Calculated properties

When a complex of one oxygen vacancy and one added nitrogen atom near the boundary between an amorphous Al2O3 film and bixbyite-phase In2O3(001) (at a depth of 4.7 Å from interface 1 in bixbyite In2O3) is calculated with HISS (remark: one site in one model; the passivant doesn't stay bonded at the defect; the defect moves or rebonds away from this site; includes a wider rearrangement of the stack; the same calculation in HSE06 missed its lab check), the transition level above valence band of bixbyite In2O3 (+5/+4) is 0.07 eV.